Crystal, Symmetry, Functional, Result
ZnO, P63mc, r2SCAN, stiffness matrix element C11 210 GPa; stiffness matrix element C12 134 GPa; stiffness matrix element C13 108 GPa; stiffness matrix element C33 236 GPa; stiffness matrix element C44 35.8 GPa
ordered Hg0.5Zn0.5Se, P-4m2, r2SCAN+rVV10 and r2SCAN, stiffness matrix element C11 91.5 GPa; stiffness matrix element C12 35.1 GPa; stiffness matrix element C13 53.2 GPa; stiffness matrix element C33 77.8 GPa; stiffness matrix element C44 25.1 GPa; stiffness matrix element C66 11.2 GPa